First-principles data

Crystal; Symmetry; System; Functional; Remark; Result; experimental value
In2Al5P3Bi4; R3m, No. 160; -; GGA-PBEsol; -; lowest Γ-point phonon frequency excluding acoustic modes (imaginary reported as negative) 15.82 cm^-1; -
MgCaTe2; P4/mmm, No. 123; -; PBEsol+D3(BJ); -; lowest Γ-point phonon frequency excluding acoustic modes (imaginary reported as negative) 37.49 cm^-1; -
CsNbO3 (cesium niobate); R3m, No. 160; on the lattice of TlNbO3; MACE-MPA-0 (machine-learned potential); -; lowest Γ-point phonon frequency excluding acoustic modes (imaginary reported as negative) 161.8 cm^-1; -
BeHg3S2Se2; Fmm2, No. 42; +1% biaxial strain in the (001) plane; SevenNet-0+D3(BJ) (machine-learned potential); -; lowest Γ-point phonon frequency excluding acoustic modes (imaginary reported as negative) 23.70 cm^-1; -
HfZr5In3N3; Cm, No. 8; -; PET-OMat-S (machine-learned potential); -; lowest Γ-point phonon frequency excluding acoustic modes (imaginary reported as negative) 79.47 cm^-1; -
Fr2ZnH4; I4/mmm, No. 139; -; GGA-PBEsol; -; "lowest Γ-point phonon frequency excluding acoustic modes (imaginary reported as negative) -415.8 cm^-1; relative permittivity ε_r (electronic contribution, averaged over directions) 5.524; orientationally averaged refractive index in the long-wavelength limit 2.350"; -
K2MgC2O6; R-3m, No. 166; -; r²SCAN; -; lowest Γ-point phonon frequency excluding acoustic modes (imaginary reported as negative) 83.60 cm^-1; -
HfZrSnS6; R3, No. 146; at 0.5 GPa; rVV10; -; lowest Γ-point phonon frequency excluding acoustic modes (imaginary reported as negative) 39.91 cm^-1; -
hexagonal diamond silicon; -; +0.5% uniaxial strain along [0001]; PET-MAD-S 1.6 (machine-learned potential); -; "lowest Γ-point phonon frequency excluding acoustic modes (imaginary reported as negative) 120.6 cm^-1; κ_l,avg (300 K) 129.8 W m⁻¹ K⁻¹; phonon thermal conductivity κ_ph in the plane normal to c at 300 K 129.9 W m⁻¹ K⁻¹; c-axis κ_lat at 300 K 129.7 W m⁻¹ K⁻¹; mean phonon thermal conductivity κ_ph at 300 K, excluding phonon-isotope scattering 139.4 W m⁻¹ K⁻¹"; "unstrained Si (Fd-3m): thermal conductivity = 150 W/(m K) (bulk); unstrained Si (diamond, Fd-3m): thermal conductivity = 1.5 W/(cm K)"
Hf2NbCN2; I4/mmm; -; GGA-PBEsol; -; "lowest Γ-point phonon frequency excluding acoustic modes (imaginary reported as negative) 122.4 cm^-1; ρ_ab (phonon-limited, 300 K) 12.62 μΩ-cm; ρ_ph(300 K) along c 49.48 μΩ-cm; λ 0.600; conduction-electron mean free path at 300 K 5.588 nm"; -
ordered CdSe0.25Te0.75; Pm, No. 6; -1.5% biaxial strain in the (001) plane; bond-order (force field); -; lowest Γ-point phonon frequency excluding acoustic modes (imaginary reported as negative) 48.11 cm^-1; -
CsRbNa2BrCl3; Cm, No. 8; -; PET-MAD-S 1.6 (machine-learned potential); -; lowest Γ-point phonon frequency excluding acoustic modes (imaginary reported as negative) 48.45 cm^-1; -
Ge2Se3; R-3m, No. 166; -; r2SCAN+rVV10; -; lowest Γ-point phonon frequency excluding acoustic modes (imaginary reported as negative) 45.84 cm^-1; -
CsRb2P; Fm-3m, No. 225; -; PBEsol+D3(BJ); -; lowest Γ-point phonon frequency excluding acoustic modes (imaginary reported as negative) 72.88 cm^-1; -
AsSBr; P-1; at 2 GPa; r2SCAN+D3(BJ); doubtful: it relaxed to a cell whose proportions differ from the given one's by over 8%; lowest Γ-point phonon frequency excluding acoustic modes (imaginary reported as negative) 37.42 cm^-1; -
Ba2Tl2O5; Ima2, No. 46; -; GGA-PBEsol; -; lowest Γ-point phonon frequency excluding acoustic modes (imaginary reported as negative) -191.2 cm^-1; -